Al3InP4 [P-43m]; PBE+D4; bulk modulus: 83 GPa
Ga3Al3As2P4 [Cm, #8]; SevenNet-l3i5 (machine-learned potential); bulk modulus: 74 GPa
MnFeGaAs [P21]; SevenNet-0 (machine-learned potential); bulk modulus: 99 GPa
InGaAl2O6 [Cm]; MACE-MPA-0 (machine-learned potential); bulk modulus: 150 GPa
HfTi2Nb3CN5 [Cm, #8]; MACE-MPA-0 (machine-learned potential); bulk modulus: 261 GPa
hexagonal WO3 [P6/mmm]; DFT (PBE); bulk modulus: 177 GPa [lab value: WO3 (P21/c): bulk modulus = 27 GPa]
YSc4AlN6 [Cm, #8]; DFT (PBE); bulk modulus: 180 GPa
AuCuAl2 [P21/m]; PET-MAD-S 1.6 (machine-learned potential); bulk modulus: 101 GPa
In2AlGaO6 [Pm, #6]; r2SCAN meta-GGA; bulk modulus: 202 GPa
Cd8TeS3Se4 [R3m, #160]; PET-OMat-S (machine-learned potential); bulk modulus: 45 GPa
Co5AgPd [P21/m, #11]; EAM (force field); bulk modulus: 168 GPa
Sc2Al2SiO8 [C2/m, #12]; SevenNet-0 (machine-learned potential); bulk modulus: 157 GPa